First-principles data

When SnGe2O6 in C222, no. 21 is calculated with rigid-ion Morse (force field) (remark: without LO-TO splitting), the top zone-centre optical mode is 1037 1/cm. We ran PBEsol on Zr2VC in P63/mmc and found that its density ρ is 6.394 g/cc, its mean distance to the closest neighbouring atom is 2.439 Å, its length of lattice vector a is 3.208 Å, its unit-cell parameter c is 14.30 Å and its average of the 12 shortest interatomic distances from the V site is 3.058 Å. We ran PBEsol on SnGe2Te3 in P1, no. 1 and found that its calculated band gap is 0.24 eV. When Cd2HgZnTe4 in P3m1, no. 156 (P3m1 order with 30% unlike pairs) is calculated with PBEsol, the heat of formation is -0.30 eV atom⁻¹.